First-principles data

r²SCAN+rVV10 gives the reaction N-H* + MoCl5 → N-MoCl4* + HCl on aminated m-HfO2(001) with 3.8 bridging NH2/nm² and 3.8 bridging OH/nm² (1.06 nm² supercell) (remark: this method missed its lab check on barriers; other bonds change too; the adsorbed molecule has a nearly broken bond; the slab has a lower form) an activation barrier (from the adsorbed state) of 0.93 eV. HSE06-D3(BJ)//r²SCAN+rVV10 predicts that the reaction O-H* + MoOCl4 → O-MoCl4(OH)* on hydroxylated rutile SnO2(110), with 4.7 terminal OH and 4.7 bridging OH per nm² (1.29 nm² supercell) (remark: r2SCAN+rVV10 missed its lab check on barriers; a lower, reacted state exists; includes a surface proton's move; other bonds change too; sensitive to the slab's thickness; the saddle may be that of another motion) has an activation barrier (from the adsorbed state) of 1.02 eV. RPBE//r²SCAN+rVV10 predicts that the reaction C2H5O* → C2H4O + H* at a full inhibitor layer of ethanol (bound by EtOH → C2H5O* + ½ H2; 6.7 per nm²) on pristine TiN(100) (1.78 nm² supercell) (remark: r2SCAN+rVV10 missed its lab check on layers' densities and losses; a structure isn't fully relaxed; an approximate top, which may be no true saddle; the reference surface relaxed to a lower form; the saddle may be that of another motion) has an activation barrier of 3.02 eV. ωB97M-V//r²SCAN+rVV10 predicts that the reaction MoF6 → MoF5* + F* (with one of the surface's O pulled off it and onto the Mo) on amorphous InGaZnO4 with 6.9 OH/nm² (1.16 nm² supercell) (remark: r2SCAN+rVV10 missed its lab check on barriers; a lower, reacted state exists; an approximate top, which may be no true saddle; includes a rearrangement of the surface; one patch of a glass that a learned potential made; other bonds change too; the saddle covers only part of the step; the saddle may be that of another motion; the slab has a lower form) has an activation barrier (from the adsorbed state) of -0.06 eV. rev-vdW-DF2//r²SCAN+rVV10 gives the reaction C2H5S* → C2H5* + S* at a full inhibitor layer of diethyl disulfide (bound by Et2S2 → 2 C2H5S*; 2.7 per nm²) on bare (111) face of copper (1.48 nm² supercell) (remark: r2SCAN+rVV10 missed its lab check on layers' densities and losses) an activation barrier of 1.14 eV. rev-vdW-DF2//r²SCAN+rVV10 predicts that the reaction Hf(NMe2)4 → Hf(NMe2)3* + NMe2* (Hf(NMe2)4 = tetrakis(dimethylamido)hafnium) on uncovered t-W2N(001), β-Mo2N prototype (1.46 nm² supercell) (remark: r2SCAN+rVV10 missed its lab check on barriers; its electronic state is in doubt; the saddle may be that of another motion; the slab has a lower form) has an activation barrier (from the adsorbed state) of 0.54 eV and a transition-state energy (relative to the separated reactants) of -3.55 eV. r²SCAN+rVV10 predicts that the reaction Ru(EtCp)* + H2 → RuH(EtCp)* + H* (with that H on an atom that held the fragment) on amorphous MoO3 with 4.1 OH per nm² (a model of molybdenum's native oxide), carrying the product of O-H* + Ru(EtCp)(dmpd) → O-Ru(EtCp)* + Hdmpd (1.46 nm² cell) (remark: not checked against measurements; from a constrained structure, not a true saddle; one patch of a glass that a learned potential made; the precursor's own reaction is doubtful) has an activation barrier (from the adsorbed state) of 0.71 eV and a transition-state energy (relative to the separated reactants) of 0.63 eV. r²SCAN+rVV10 predicts that the reaction O-H* + HfCp(NMe2)3 → O-Hf(NMe2)3* + CpH (HfCp(NMe2)3 = (cyclopentadienyl)tris(dimethylamido)hafnium) on wurtzite CoO(0001) with 5.7 bridging OH per nm² (a model of cobalt's native oxide) (1.40 nm² cell) (remark: this method missed its lab check on barriers; a higher saddle may lie on the way; a lower path may exist; includes a rearrangement of the surface) has an activation barrier (from the adsorbed state) of 1.05 eV. r²SCAN+rVV10 gives the reaction Mo(C6H6)(C6H6·H)* + H2 → MoH(C6H6)(C6H6·H)* + H* (with that H on an atom that held the fragment) on β-Si3N4(0001) with 6.0 OH and 6.0 NH per nm², carrying the product of O-H* + Mo(C6H6)2 → O-Mo(C6H6)(C6H6·H)* (1.50 nm² supercell) (remark: not checked against measurements; a higher saddle may lie on the way; a lower path may exist; the slab has a lower form) an activation barrier (from the adsorbed state) of 1.00 eV and a transition-state energy (relative to the separated reactants) of 0.92 eV. rev-vdW-DF2//r²SCAN+rVV10 gives the reaction MoO2Br2 → MoO2Br* + Br* on Ru(0001) surface covered by disordered RuO2 with 3.8 OH/nm² (Ru native-oxide model) (1.57 nm² supercell) (remark: r2SCAN+rVV10 missed its lab check on barriers; includes a change of the surface's moments; its electronic state is in doubt; one patch of a glass that a learned potential made; the adsorbed molecule has a nearly broken bond; the saddle may be that of another motion) an activation barrier (from the adsorbed state) of 0.96 eV. optB88-vdW//r²SCAN+rVV10 predicts that the reaction Ru(acac)2(CO)2 → Ru(acac)2(CO)* + CO* (Ru(acac)2(CO)2 = bis(acetylacetonato)dicarbonylruthenium) on bare Pt(111) (1.67 nm² cell) (remark: r2SCAN+rVV10 missed its lab check on barriers; the adsorbed molecule has a nearly broken bond) has an activation barrier (from the adsorbed state) of 0.87 eV. r²SCAN+rVV10 predicts that the reaction CH3S* + H2 → MeSH + H* at a full inhibitor layer of methanethiol (bound by MeSH → CH3S* + ½ H2; 8.1 per nm²) on bare (110) face of tungsten (1.48 nm² supercell) (remark: this method missed its lab check on layers' densities and losses; a higher saddle may lie on the way) has an activation barrier (from the adsorbed state) of 1.32 eV and a transition-state energy (relative to the separated reactants) of 1.26 eV. rev-vdW-DF2//r²SCAN+rVV10 predicts that the reaction PH2(tBu) → PH2* + tBu* (PH2(tBu) = (tert-butyl)phosphine) on bare Ge(100), with buckled dimers (p(2×2)) (1.28 nm² cell) (remark: r2SCAN+rVV10 missed its lab check on barriers; a higher saddle may lie on the way; a lower path may exist; a structure isn't fully relaxed; an approximate top, which may be no true saddle) has an activation barrier (from the adsorbed state) of 1.93 eV and a transition-state energy (relative to the separated reactants) of 0.66 eV. rev-vdW-DF2//r²SCAN+rVV10 predicts that the reaction Ru(acac)2(CO)2 → Ru(acac)(CO)2* + acac* (Ru(acac)2(CO)2 = bis(acetylacetonato)dicarbonylruthenium) on hydroxylated m-ZrO2(-111) slab carrying 4.5 bridging OH per nm² (1.33 nm² supercell) (remark: r2SCAN+rVV10 missed its lab check on barriers; a higher saddle may lie on the way; crowded by its periodic images; includes a rearrangement of the surface; the adsorbed molecule has a nearly broken bond) has an activation barrier (from the adsorbed state) of 1.35 eV. optB88-vdW//r²SCAN+rVV10 gives the reaction Ru(PhEt)(Et-chd) → Ru(PhEt)* + Et-chd* (with further changes of bonds; Ru(PhEt)(Et-chd) = (1-ethyl-1,4-cyclohexadiene)(ethylbenzene)ruthenium) on bare (001) face of TiSi2 in the C54 structure (Strukturbericht notation) (1.57 nm² supercell) (remark: r2SCAN+rVV10 missed its lab check on barriers; a higher saddle may lie on the way; crowded by its periodic images; other bonds change too; the adsorbed molecule has a nearly broken bond; the saddle may be that of another motion; the slab has a lower form) an activation barrier (from the adsorbed state) of 0.51 eV. optB88-vdW//r²SCAN+rVV10 gives the reaction Si-H* + MoCl5 → Si-Cl* + MoHCl4 on Si(100)-(2×1), with one NH2 and one H on each dimer, and every NH2 on the same side of the row (1.18 nm² cell) (remark: r2SCAN+rVV10 missed its lab check on barriers; includes a rearrangement of the surface; the adsorbed molecule has a nearly broken bond) an activation barrier (from the adsorbed state) of 1.19 eV. r²SCAN+rVV10 gives the reaction MoCl5 → MoCl4* + Cl* at a full inhibitor layer of butanethiol (bound by BuSH → C4H9S* + H*; 4.4 per nm²) on bare NiSi(010) surface, indexed in Pnma with b as the shortest axis (1.13 nm² supercell) (remark: not checked against measurements; the adsorbed precursor is ionized, so this holds only at about one per cell; the slab has a lower form) an activation barrier (from the adsorbed state) of 1.54 eV. r²SCAN+rVV10 gives the reaction Mo(PhEt)2 → Mo(PhEt)* + PhEt (Mo(PhEt)2 = bis(ethylbenzene)molybdenum) on non-crystalline SiO2 with an areal fluorine density of 4.1 atoms nm⁻² (1.45 nm² supercell) (remark: this method missed its lab check on barriers; a lower path may exist; one patch of a glass that a learned potential made; the products lie above the transition state; the slab has a lower form) an activation barrier (from the adsorbed state) of 2.06 eV. rev-vdW-DF2//r²SCAN+rVV10 gives the reaction Hf(NMe2)4 → C8H23HfN4* + H* (by C-H scission; Hf(NMe2)4 = tetrakis(dimethylamido)hafnium) at a full inhibitor layer of butanethiol (bound by BuSH → C4H9S* + H*; 2.5 per nm²), less one molecule per cell, on pristine TiC(100) (1.21 nm² supercell) (remark: not checked against measurements; crowded by its periodic images) an activation barrier (from the adsorbed state) of 1.99 eV. r²SCAN+rVV10 gives the reaction C8H17S* → C8H16 + SH* at a full inhibitor layer of 1-octanethiol (bound by OctSH → C8H17S* + ½ H2; 5.9 per nm²) on bare (110) face of molybdenum (1.54 nm² supercell) (remark: this method missed its lab check on layers' densities and losses; a higher saddle may lie on the way) an activation barrier of 2.05 eV. optB88-vdW//r²SCAN+rVV10 gives the reaction Mo(CO)6 → Mo(CO)5* + CO on wurtzite-phase ZnO(0001) hydroxylated to a coverage of 5.6 bridge-bonded OH per nm² (1.08 nm² supercell) (remark: r2SCAN+rVV10 missed its lab check on barriers; the polar slab has an unscreened field) an activation barrier (from the adsorbed state) of 0.87 eV and a transition-state energy (relative to the separated reactants) of 0.31 eV. optB88-vdW//r²SCAN+rVV10 gives the reaction [C2H3O2]* + CoCp2 → C5H5* + [C2H3O2]Co(C5H5)* (CoCp2 = bis(cyclopentadienyl)cobalt) at a full inhibitor layer of acetic acid (bound by AcOH → C2H3O2* + ½ H2; 6.8 per nm²), less one molecule per cell, on bare (0001) face of cobalt (1.47 nm² supercell) (remark: not checked against measurements; an unconfirmed saddle; its electronic state is in doubt) an activation barrier (from the adsorbed state) of 1.81 eV. optB88-vdW//r²SCAN+rVV10 gives the reaction C8H20NSi* → CH2* + C7H18NSi* at a full inhibitor layer of (tert-butyl)(dimethylamino)dimethylsilane (bound by SiMe2(tBu)(NMe2) → SiC8H20N* + ½ H2; 1.9 per nm²) on bare (0001) face of ruthenium (1.57 nm² supercell) (remark: r2SCAN+rVV10 missed its lab check on layers' densities and losses; other bonds change too) an activation barrier of 0.53 eV. rev-vdW-DF2//r²SCAN+rVV10 predicts that the reaction Mo(C6H6)(C6H6·H)* + H2 → MoH(C6H6)(C6H6·H)* + H* (with that H on an atom that held the fragment) on amorphous Ta2O5 with 4.7 OH/nm² after O-H* + Mo(C6H6)2 → O-Mo(C6H6)(C6H6·H)* (1.27 nm² supercell) (remark: not checked against measurements; a lower path may exist; one patch of a glass that a learned potential made; the slab has a lower form) has an activation barrier (from the adsorbed state) of 1.25 eV and a transition-state energy (relative to the separated reactants) of 1.17 eV. RPBE//r²SCAN+rVV10 gives the reaction Hf(OiPr)4 → C12H27HfO4* + H* (by C-H scission, on the surface's metal atoms; Hf(OiPr)4 = tetraisopropoxohafnium) on uncovered cubic TaN(100) in a distorted form (1.54 nm² supercell) (remark: r2SCAN+rVV10 missed its lab check on barriers; a structure isn't fully relaxed; its electronic state is in doubt; the ideal slab's distortion is peculiar to this cell) an activation barrier (from the adsorbed state) of 1.37 eV and a transition-state energy (relative to the separated reactants) of 0.80 eV. r²SCAN+rVV10 predicts that the reaction SiMe3(NMe2) → C5H14NSi* + H* (by C-H scission; SiMe3(NMe2) = (dimethylamino)trimethylsilane) on bare Rh(111) (0.99 nm² cell) (remark: this method missed its lab check on barriers; r2SCAN+rVV10's magnetism here may be an artefact) has an activation barrier (from the adsorbed state) of 0.38 eV and a transition-state energy (relative to the separated reactants) of -1.15 eV. rev-vdW-DF2//r²SCAN+rVV10 gives the reaction Si-H* + MoF6 → Si-F* + MoHF5 on H-covered Si0.5Ge0.5(100)-(2×1) in which both atoms of every dimer carry one H each (1.22 nm² supercell) (remark: r2SCAN+rVV10 missed its lab check on barriers; an electron probably moves on adsorption; one random arrangement of the alloy; the path was followed in a higher electronic state) an activation barrier (from the adsorbed state) of 0.91 eV. r²SCAN+rVV10 gives the reaction MoOCl3* + H2 → MoHCl3(OH)* on copper native-oxide model Cu2O(100) (5.6 bridging OH nm⁻²) with the O-MoOCl3* formed by O-H* + MoOCl4 → O-MoOCl3* + HCl (1.43 nm² supercell) (remark: not checked against measurements; the precursor's own reaction is doubtful) an activation barrier (from the adsorbed state) of 1.59 eV, a transition-state energy (relative to the separated reactants) of 1.49 eV and a reaction energy (from the separated reactants to the adsorbed products) of 0.66 eV. r²SCAN+rVV10 predicts that the reaction Mo(CO)2(NO)* + H2 → MoH(CO)2(NO)* + H* (with that H on an atom that held the fragment) on amorphous WO3 with 4.1 OH per nm² (a model of tungsten's native oxide), carrying the product of O-H* + Mo(MeCp)(CO)2(NO) → O-Mo(CO)2(NO)* + MeCpH (1.46 nm² supercell) (remark: not checked against measurements; a lower path may exist; includes a rearrangement of the surface; one patch of a glass that a learned potential made; the path was followed in a higher electronic state; the precursor's own reaction is doubtful) has an activation barrier (from the adsorbed state) of 1.53 eV.